DFT results

We ran HSE06 on AlB2-type ZrB2 (remark: doubtful: it includes the strain energy of another functional's geometry) and found that its formation energy per atom is -1.11 eV per atom. In experiments on it, the formation enthalpy is -322.6 kJ/mol (C32, 298 K).
When Al5 As2 P2 Sb1 [No. 119] is calculated with PBEsol (remark: without LO-TO splitting), the highest-frequency Γ mode without LO–TO splitting is 423 1/cm.
When InAl3As2Sb2 [R3m] (+1.5% biaxial strain in the (0001) plane) is calculated with r2SCAN+SOC, the cell volume per atom is 28.1 Å³ per atom.
We ran PBEsol on B2 Ga1 P3 [No. 156] ((0001) biaxial strain, ε = -0.8%) and found that its lowest optical phonon frequency at Γ (imaginary shown as negative) is 102.7 1/cm.
We ran LAK on Pt2 Ta5 Ti1 [No. 115] and found that its cell volume per atom is 17.5 Å³ per atom.
We ran HSE06 on Li4 Sb2 Sr1 [No. 166] and found that its lowest optical phonon frequency at Γ (imaginary shown as negative) is 65.50 1/cm.
When CaInAsO [P63mc] is calculated with LDA (remark: doubtful), the average ε_∞ is 9.614 and the n_∞ (orientational average) is 3.101.
When Hf1 Se6 Ti1 [No. 6] (at the lattice parameters of HfTiS6) is calculated with rVV10, the lowest optical phonon frequency at Γ (imaginary shown as negative) is 53.66 1/cm.
When Ag2TiF6 [P-31m] is calculated with r2SCAN, the lattice parameter a is 5.502 angstrom, the lattice parameter c is 4.953 angstrom, the calculated density is 4.829 g/cc and the mean nearest-neighbour distance is 2.002 angstrom.
When Na1 Pd2 [No. 227] is calculated with PET-MAD-S 1.6 (machine-learned potential), the lowest optical phonon frequency at Γ (imaginary shown as negative) is 78.95 1/cm.
When Cd1 F2 I2 Rb2 [No. 139] is calculated with B3LYP+SOC (remark: doubtful: it relaxed to a cell whose proportions differ from the given one's by over 8%), the calculated E_g^dir is 3.773 eV, the C11 is 27.77 GPa, the C12 is 18.68 GPa, the C13 is 0.19 GPa, the C33 is -0.11 GPa and the C44 is 0.25 GPa.
When Al1 Hf1 Ni1 Pt1 [No. 216] is calculated with SevenNet-l3i5 (machine-learned potential), the formation energy per atom is -0.87 eV per atom.